1. single Ru adatom on the Ta(110) surface whose outermost layer is one-quarter Si: r2SCAN+rVV10 (remark: the added element's arrangement is assumed) shortest interatomic distance to Ta at the top of the lowest hopping barrier 2.33 angstrom, height h at the TS of the most favorable hop, above the top atom of the clean surface 1.75 angstrom, Bader charge in the transition state (TS) of the easiest hop -0.77 e, adatom spin moment magnitude (Hirshfeld) at the lowest-barrier hopping saddle point 0.06 Bohr magnetons